VNO₂F₆ in Cmmm, pressurized to 1 GPa by DD-r²SCANH => calculated energy band gap 7.62 eV